DFT results

Y2IrSi (P21/m, no. 11) by r2SCAN => formation energy -0.92 eV per atom
Ba2MnAlS5 (Cmc21, no. 36) by r2SCAN+rVV10 => formation energy -1.70 eV per atom
Bi2CuRuO6 (P21/c, no. 14) by r2SCAN+U => formation energy -1.18 eV per atom
SrLa2Te3 (Immm, no. 71) by r2SCAN+rVV10 => formation energy -1.88 eV per atom
C22H16Cl2N6O4 (P-1, no. 2) by r2SCAN+rVV10 => formation energy -0.10 eV per atom
C23H19N3S2 (C2, no. 5) by r2SCAN+rVV10 => formation energy 0.02 eV per atom
ZrPdSn (F-43m, no. 216) by r2SCAN => formation energy -0.86 eV per atom
Sc3TiSn2N2 (P3m1, no. 156) by r2SCAN => formation energy -1.33 eV per atom
Li4NiCuGa2 (P-4m2) by r2SCAN => formation energy -0.26 eV per atom
C14H10CdN6Zn (Cccm, no. 66) by r2SCAN+rVV10 => formation energy 0.07 eV per atom
La6SnP4 (Cmcm, no. 63) by r2SCAN+rVV10 => formation energy -1.54 eV per atom
PaCoP (P-3m1, no. 164) by r2SCAN => formation energy -1.09 eV per atom
HfTi4Ni (P4/mmm, no. 123) by r2SCAN => formation energy -0.08 eV per atom
Hf4GaSi (P4/mcc, no. 124) by r2SCAN => formation energy -0.63 eV per atom
MgSc6Te8 (Fm-3m) by r2SCAN+rVV10 => formation energy -1.31 eV per atom
BaMg3Zn (P21/m, no. 11) by r2SCAN => formation energy -0.07 eV per atom